formula; symmetry; theory; result
K3NaLi2(BO3)2; No. 5; GGA-PBE; "crystal density 2.37 g/cc; cohesive energy E_c 4.72 eV per atom"
Sr2CaF6; No. 71; r²SCAN; "crystal density 3.99 g/cc; formation energy with respect to competing phases 12 meV/atom; cohesive energy E_c 5.45 eV per atom"
half-Heusler LiGaSi; -; GGA-PBE; "crystal density 3.43 g/cc; formation energy with respect to competing phases 51 meV/atom; cohesive energy E_c 3.10 eV per atom"
CaPtAl; No. 62; r²SCAN; "crystal density 7.29 g/cc; formation energy with respect to competing phases -17 meV/atom; cohesive energy E_c 4.82 eV per atom; N(E_F) 0.42 per eV per atom"